First-principles data

[HSEsol] ZrAl2 (space group P6/mmm), -3% uniaxial strain along [1-100]: calculated energy band gap = 0.00 eV; vs measured: unstrained ZrAl2 (P63/mmc): band gap = 0 eV (a metal, no gap)